PBE0-D3(BJ)/SMD//B3LYP-D4 run on Si-O bond-breaking step in wet etching of Al silicate by aqueous HF plus H3O⁺ (cluster model SiF3-OAl(OH)2(H2O)), 3 extra explicit H2O, [preassociated etchant] = 1 M, associative mechanism (remark: this method missed its lab check; the metal has fewer neighbors than in many solids, so may react far more easily than its film; the metal may hold too few waters; forms with a further bridge, which can be much lower, were left out) finished: largest free energy barrier at 25 °C measured from the reactants or any preceding minimum = 47.3 kJ/mol, log10(k_Eyring/s⁻¹) per bond at 25 °C with 1 mol/L pre-associated etchant = 4.5